DFT (LDA) gives the (10-10) surface of trigonal HfTi2CN2 (P-3m1) (t_film = 10.6 Å) a surface energy of 3.49 J m-2.
DFT-r2SCAN predicts that the (010) surface of monoclinic Pt2GeSi (P21/m) (t_film = 7.3 Å) (remark: doubtful: it includes the strain energy of another functional's geometry) has a surface energy of 1.39 J m-2.